formula; space group; case; measured; functional; remark; result
Ca2MgWO6; P21/c; -; -; GGA-PBEsol; -; mixing energy relative to Ca₃WO₆ and Mg₃WO₆ in the P21/c structure -63.08 meV per atom
ZnMgO₂; R-3m, no. 166; -; -; MACE-MPA-0+D3(BJ) (machine-learned potential); -; volume per atom 9.7 Å3/atom
CaBaSi₄; C222₁, no. 20; (110) facet, film 19.5 angstroms in thickness; -; GGA-PBE; -; WF 2.32 eV
ZrCo₂Si₂; I4/mmm, no. 139; (100) facet, film 9.3 angstroms in thickness; -; r²SCAN; doubtful: it includes the strain energy of another functional's geometry; surface energy γ 2.83 J m-2
TaNb2Ru9; P-3m1; (0001) surface, 20.0 Å film; -; GGA-PBEsol; -; surface energy γ 2.59 J m-2
CdO; F-43m; (110) surface, 7.3 Å film; CdO (Fm-3m): mean surface energy 0.5 J/m² (rough surface enthalpy from heat of dissolution of powder, heat of solution calorimetry); GGA-PBEsol; doubtful: it includes the strain energy of another functional's geometry; surface energy γ 0.95 J m-2
Pt₂ThSi₂; Immm, no. 71; neutral Nᵢ, -1.2% biaxial strain in the (100) plane, 25-atom supercell; -; GGA-PBEsol; -; max. displacement of host atoms 0.373 Å
half-Heusler BiNiY; F-43m, no. 216; neutral Yᵢ, 24-atom simulation cell, with respect to the elemental phases; -; GGA-PBE; doubtful: it includes the strain energy of another functional's geometry; formation energy 3.69 eV